r²SCAN+rVV10 predicts that ordered InSe0.5S0.5 in P-6m2 has a mean electron effective mass of 0.14 electron masses.
r2SCAN meta-GGA gives Dion–Jacobson layered perovskite CsLaNb2O7 (+2% strain applied along the [100] axis) a mean electron effective mass of 0.55 electron masses.
r2SCAN meta-GGA predicts that GeSe2 in Fdd2 (+0.75% biaxial strain in the (001) plane) has a mean electron effective mass of 0.61 electron masses.
r²SCAN+rVV10 gives GeBi3SbSe7 in P3m1 a mean electron effective mass of 0.17 electron masses.